HSE gives Sr$_{6}$SSe$_{3}$Te$_{2}$ [C2/m] a calculated E$_{g}$ of 2.67 eV.